First-principles data

According to r2SCAN, an In atom (bonded to 6 O at 2.14 to 2.24 Å) in InGaZnO4 quenched into the amorphous state at 270 K ps⁻¹ (defect-free, quenched sample 3) (remark: such values missed their lab check, which had only other elements; a learned potential made the glass) has a ¹¹⁵In NMR quadrupolar coupling parameter C_Q of -83 MHz and an asymmetry parameter of the nuclear quadrupole interaction of 0.54.